DFT results

| Compound | Case | Functional | Remark | A_iso(¹³C) [MHz] | ¹³C anisotropic hyperfine parameter b (A∥ = a + 2b) [MHz] | Voronoi atomic spin population ρ [electrons] | Integrated s spin density inside the atomic PAW sphere [electrons] | l = 1 component of the spin population in the atom's PAW sphere [electrons] |
|---|---|---|---|---|---|---|---|---|
| 4H-SiC | carbon–silicon divacancy (VC–VSi), 4H polytype, charge +1, spin 3/2, on the hexagonal site of C and the hexagonal site of Si, about C3v symmetry, nucleus: C with 4 Si at 1.88 to 1.89 Å, 2.91 Å from the atom with the most spin, mean of 3 alike | HSE06 | a state with opposed spins is lower; not HSE06's ground state | 5.50 | 1.58 | 0.042 | 0.003 | 0.023 |
| diamond (C) | boron–vacancy pair (BC–VC), charge 0, spin 1/2, about Cs symmetry, nucleus: C with 4 C at 1.54 to 1.56 Å, 2.44 Å from the atom with the most spin, mean of 2 alike, the lower in isotropic coupling's size of 2 such | HSE06 | may be spin-contaminated | 24.3 | 3.89 | 0.029 | 0.004 | 0.018 |